Simulation summary

Crystal & Space group & Case & Theory & Remark & Specific surface energy [J/m^2] \\
\hline
(1 3 -4)-oriented PbHg7Zn8S16 surface & P1 & - & r2SCAN & - & 0.27 \\
(1 1 0)-oriented Mg8Tl surface & C2/m & - & r2SCAN & - & 0.65 \\
(1 1 0)-oriented SrLa2Sc2O7 surface & I4/mmm & - & r2SCAN & perhaps lowered by a distortion & 1.12 \\
(1 1 1)-oriented La2AuSi3 surface & Fmmm & - & r2SCAN & - & 1.01 \\
ZrVCo & Amm2 & (211) surface & r2SCAN & - & 2.40 \\
(1 1 2)-oriented YPd2Si2 surface & I4/mmm & - & r2SCAN & - & 1.44 \\
(0 0 1)-oriented V20PdSi4C7 surface & Cmm2 & - & r2SCAN & - & 2.43 \\
(1 0 1)-oriented orthorhombic PdGe surface & - & - & RPBE & - & 0.87 \\
(1 1 0)-oriented LiHf2N3 surface & Cmcm & - & r2SCAN & - & 1.30 \\
(3-2-12)-oriented GaAl7O12 surface & R-3 & - & r2SCAN & - & 1.92 \\
(1 1 -1)-oriented YAsO3 surface & P2_1/m & - & r2SCAN & - & 0.38 \\
(1 1 -2)-oriented Pd4AuB surface & C2/m & - & r2SCAN & - & 1.55 \\
(1 1 1)-oriented Zr8Pd3In surface & P4/mmm & - & r2SCAN & - & 1.83 \\
(01-18)-oriented CuPt-ordered InGaP2 surface & R3m & - & r2SCAN+rVV10 & - & 0.89 \\
(0 1 0)-oriented ZnAlAsS surface & Pmn2_1 & - & r2SCAN & - & 0.45 \\
(1 -2 1)-oriented Pt2Cu13 surface & P-1 & - & r2SCAN & - & 1.57 \\
(1 1 2)-oriented Er2Al surface & Pnma & - & r2SCAN & - & 1.33 \\
CdZn4TeSe4 & Imm2 & (110) surface & r2SCAN & - & 0.49 \\
TaSn & Immm & (031) surface & r2SCAN & - & 0.77 \\
(0001)-oriented Sc5C surface & R-3m & - & r2SCAN & - & 1.12 \\
(1 0 1)-oriented Hg7PtIn32Se24 surface & P1 & - & r2SCAN+rVV10 & perhaps lowered by a distortion & 0.44 \\
CsCl-type MgPd & Pm-3m & (111) surface & r2SCAN & - & 1.41 \\
(1 1 1)-oriented Rb2SrBr4 surface & Pbam & - & r2SCAN+rVV10 & - & 0.28 \\
(0001)-oriented Ni2Sn surface & P6_3/mmc & ISPIN = 1 & r2SCAN & perhaps lowered by a distortion & 1.14 \\